[LC-ωPBE] AsGaIn≡As• near Al2O3 on As-terminated In0.5Ga0.5As(001), 1.3 Å into the In0.5Ga0.5As from interface 1, the upper As-terminated (001) face of In0.5Ga0.5As against Al2O3, total charge 0, reaction: among the atoms of As• + HCl, a step that breaks Al-O and Cl-H and forms As-H, Al-Cl, O-Al, O-Al, Al-O and Al-Cl (remark: one path at one site in one model; may include a change elsewhere in the stack; not checked against measurements): reaction energy ΔE_r (E_FS − E_IS) = -2.39 eV